DFT results

1. Ba2Au4ZnGaIn2 in C222: HISS DOS within ~0.2 eV of E_F 0.471 states/eV per atom
2. ZnPd5Al4 in P4/mmm, on the lattice of MgPd5Al4: r²SCAN DOS within ~0.2 eV of E_F 0.324 states/eV per atom